When LaMnGe (space group P4/nmm) (+2% strain along the [001] axis, no transverse cell relaxation) is calculated with PBEsol, the net magnetization is 0.62 μ_B/atom.

When NaAgBaCrV<sub>2</sub>O<sub>8</sub> (space group P3m1) is calculated with HSE06, the net magnetization is 0.29 μ_B/atom.

We ran TM on ScMn<sub>2</sub>Al<sub>5</sub> (space group I4/mmm) and found that its net magnetization is 0.00 μ_B/atom.

We ran r2SCAN+rVV10 on Pt<sub>2</sub>PdFe<sub>3</sub> (space group P3m1) and found that its net magnetization is 1.70 μ_B/atom.

When Co5Ni (space group Cmmm) (+1.6% uniaxial strain along [100], other dimensions held) is calculated with r2SCAN+rVV10, the net magnetization is 1.67 μ_B/atom.

When NpPt2Ge2 (space group I4/mmm) is calculated with PBEsol+SOC (remark: not the ground state), the net magnetization is 0.70 μ_B/atom.

We ran HSEsol on Ba<sub>2</sub>CoZnO<sub>2</sub>S<sub>2</sub> (space group P3m1) (biaxially strained by +3.6% in the (0001) plane, cell otherwise fixed) and found that its net magnetization is 0.38 μ_B/atom.

When Ru<sub>3</sub>CoAgAl<sub>4</sub> (space group Fmm2) ((001) plane strained biaxially by +1.2%) is calculated with HSE06, the net magnetization is 0.33 μ_B/atom.

When Mn<sub>6</sub>GaGe (space group P4/mmm) is calculated with TM, the net magnetization is 0.38 μ_B/atom.

When ScMnGe (space group P4/nmm) is calculated with LDA, the net magnetization is 0.64 μ_B/atom.

When MgMnSe<sub>2</sub> (space group P-4m2) (under 1.5 GPa) is calculated with HSE06, the net magnetization is 1.25 μ_B/atom.

We ran WC on Fe<sub>2</sub>CoPt<sub>3</sub> (space group P2/m) and found that its net magnetization is 1.50 μ_B/atom.

We ran PBEsol on FeMn2Si2 (space group Immm) and found that its net magnetization is 1.22 μ_B/atom.

When Ru<sub>2</sub>Mn (space group P-3m1) (same cell size and shape as Fe<sub>2</sub>Mn) is calculated with PBEsol+SOC, the net magnetization is 0.46 μ_B/atom.

When AgFe<sub>2</sub>SbTe<sub>4</sub> (space group Aem2) ((001) plane strained biaxially by -2.4%) is calculated with HSE06, the net magnetization is 0.00 μ_B/atom.

When Ba3SrRh2O9 (space group P-3m1) (at 1.5 GPa) is calculated with HSE06, the net magnetization is 0.27 μ_B/atom.